First-principles data

With LDA, we obtain for an atomically thin sheet of W2S3Te [No. 8] (3 layers) (remark: doubtful) an ionization energy of 5.94 eV.
Calculations on a (110)-oriented surface of YTaO4 [No. 109] (12.2 Å film) with vdW-DF-cx yield an ionization energy of 6.78 eV.
With HSE06, we obtain for the (010) surface of H2PbAlO2F3 [P-1] (11.6 Å film) an ionization energy of 7.72 eV.
With HSE06+D3, we obtain for a sheet of Ga2Te5 [Cmc21] (2 layers) (remark: doubtful) an ionization energy of 5.25 eV.